Cs4 S3 Si3 [Fmm2]
functional: PET-OMAD-S (machine-learned potential)
lowest optical phonon frequency at Γ (imaginary shown as negative): -110.1 cm⁻¹

Ge1 O6 Sn1 Zn2 [R3]
functional: DFT (PBE)
lowest optical phonon frequency at Γ (imaginary shown as negative): 105.6 cm⁻¹

ordered Hf$_{0.5}$Ti$_{0.5}$S$_{2}$ [P$\bar{4}$m2]
functional: PET-OMat-S (machine-learned potential)
lowest optical phonon frequency at Γ (imaginary shown as negative): -106.9 cm⁻¹

tetragonal BaTiO3 [P4mm]
functional: optB88-vdW
lowest optical phonon frequency at Γ (imaginary shown as negative): -144.5 cm⁻¹

CaCN2 [R-3m], +3% shear strain between [0001] and [1-100]
functional: DFT (PBE)
lowest optical phonon frequency at Γ (imaginary shown as negative): 234.2 cm⁻¹
ε$_{∞}$ (isotropic average): 3.349
direction-averaged n(0): 1.830

ordered Ge$_{0.75}$Si$_{0.25}$O$_{2}$ [C2], +1.6% biaxial strain parallel to (010)
functional: DFT (PBE)
lowest optical phonon frequency at Γ (imaginary shown as negative): 54.74 cm⁻¹
ε$_{∞}$ (isotropic average): 2.677
direction-averaged n(0): 1.636

As3 Ga2 In1 [Imm2]
functional: DFT (PBEsol)
lowest optical phonon frequency at Γ (imaginary shown as negative): 56.82 cm⁻¹

tetragonal BaO2 [I4/mmm]
functional: DFT (PBE)
lowest optical phonon frequency at Γ (imaginary shown as negative): 131.7 cm⁻¹
ε$_{∞}$ (isotropic average): 3.526
direction-averaged n(0): 1.878
extraordinary minus ordinary refractive index: 0.059
measured: refractive index = 1.775 (at 589 nm, middle principal value)